Simulation summary

La$_3$NaSiS$_7$ (#173)
functional: r2SCAN meta-GGA
energy spacing of the two uppermost valence bands: 0.00 eV